Computed values

## Ga₃Fe₄Ge (P4/mmm, #123)
DFT (PBEsol) results
softest optical mode frequency at q = 0 (negative if unstable): 85.45 cm-1

## Zn₄Sc₃ (I4/mmm, #139)
r2SCAN meta-GGA results
density: 5.253 g cm⁻³
average nearest-neighbor distance: 2.758 Å
length of lattice vector a: 3.059 Å
cell length c: 26.78 Å
mean radius of the first coordination shell around the zinc site: 2.918 Å

## AlBa₂O₄ (I4/mmm, #139)
HSE06 hybrid DFT results
bulk modulus B_0: 94 GPa

## Hf8Ru3Pd (P4/mmm)
r2SCAN meta-GGA results
remark: without LO-TO splitting
highest phonon wavenumber at q = 0 (without LO–TO splitting): 184 cm-1

## Mg2GeSiO6 (Cc), +2.4% uniaxial strain along [001]
r2SCAN meta-GGA results
maximum first-shell Mg–neighbour separation r_max: 2.541 Å
mean ε_trans: -0.344 %

## RuYCa₂O₆ (C2/m, #12)
HSE06 hybrid DFT results
remark: not the ground state
largest single-site spin moment (m_max): 2.218 μ_B

## TeBr (C2/m, #12)
HSE06@PBE results
calculated smallest valence-to-conduction band gap at the same k-point: 1.550 eV

## C₅H₁₂Cl₂N₄OZn (P1̄, #2), at 3 GPa
HSE06+D3(BJ) results
remark: doubtful
orientationally averaged effective hole mass (harmonic average): 4.098 m_0

## Al₃Sc₅ (P4/mmm, #123)
MACE-MPA-0 (machine-learned potential) results
bulk modulus B_0: 66 GPa

## Hf2Co (I4/mcm)
DFT (PBEsol) results
bulk modulus B_0: 143 GPa

## CuV₂O₆ (copper metavanadate) (P1̄, #2), +1% uniaxial strain along [001]
HISS results
total magnetic moment per atom: 0.1 μB per atom

## Bi₂MgO₆ (P4₂/mnm, #136), -1% biaxial strain in the (001) plane
MACE-MPA-0 (machine-learned potential) results
atomic volume: 13 A^3/atom